[r²SCAN] Ca3FeN3 [P63/m]: density of states at the Fermi energy = 0.16 per eV per atom